Computed values

r²SCAN predicts that silicon (Fd-3m) (in biaxial tension in (110), equal strains in the plane, free along its normal) has a ρv² of the softest acoustic branch as q → 0 (ε$_{biaxial}$ = 14%) of 24.7 GPa. r²SCAN gives cobalt disilicide (Fm-3m) (fluorite-type structure, under a constant hydrostatic pressure of 4 GPa, in shear on (001) along [110], other stresses relaxed, stress and strain counted from the hydrostatic state) an effective elastic constant of the slowest sound wave at shear strain γ = 10.5% of 15.0 GPa. r²SCAN predicts that RuAl (Pm-3m) (under a constant hydrostatic pressure of 4 GPa, in tension along [100], other stresses relaxed, stress and strain counted from the hydrostatic state) has a ρv² of the slowest elastic wave at 15% elongation of 57.0 GPa. r²SCAN predicts that molybdenum disilicide (I4/mmm) (C11b structure, in tension along [100], other stresses relaxed) (remark: past the first instability in r2SCAN) has a ρv² of the slowest elastic wave at 15% elongation of 67.7 GPa. r²SCAN predicts that silica (P3$_1$21) (α-quartz structure, in compression along [0001], other stresses relaxed) has a lowest elastic wave modulus when strained 10% in compression of 8.4 GPa and a lowest elastic wave modulus when strained 12% in compression of 0.2 GPa. r²SCAN gives carbon (Fd-3m) (in shear on (110) along [1-10], other stresses relaxed) an effective elastic constant of the slowest sound wave at shear strain γ = 35% of 81.2 GPa. r²SCAN gives tantalum (Im-3m) (in biaxial tension in (110), equal strains in the plane, free along its normal) (remark: past the first instability in r2SCAN) a ρv² of the softest acoustic branch as q → 0 (ε$_{biaxial}$ = 8%) of 8.2 GPa and a ρv² of the softest acoustic branch as q → 0 (ε$_{biaxial}$ = 12%) of -32.5 GPa. r²SCAN predicts that copper (Fm-3m) (in tension along [111], other stresses relaxed) has a ρv² of the slowest elastic wave at 10% elongation of 3.9 GPa. r²SCAN gives tungsten disilicide (I4/mmm) (C11b structure, in shear on (001) along [110], other stresses relaxed) an effective elastic constant of the slowest sound wave at shear strain γ = 24.5% of 16.2 GPa. r²SCAN gives indium phosphide (F-43m) (in tension along [110], other stresses relaxed) a ρv² of the slowest elastic wave at 20% elongation of 5.2 GPa. r²SCAN predicts that iridium (Fm-3m) (in shear on (001) along [110], other stresses relaxed) has an effective elastic constant of the slowest sound wave at shear strain γ = 7% of 150.3 GPa.